α-quartz SiO₂ (space group P3₂21), hydrogen at an interstitial site adjacent to an oxygen vacancy, charge state +1, C1 symmetry
functional: HSE06 at r2SCAN's lattice
remark: further local modes may be missing
bond length H-Si (at the defect): 1.464 Å

diamond cubic Si (space group Fd3̄m), hydrogen at an interstitial site adjacent to a substitutional tellurium atom, charge state +1, C_3v symmetry
functional: PBEsol at r2SCAN's lattice
bond length H-Si (at the defect, 64-site cell, one k-point): 1.564 Å